{"formula": "BaSrZrTiO6", "sg": "Pmm2", "xc": "rigid-ion Morse (force field)", "remark": "doubtful", "bulk modulus [GPa]": 172}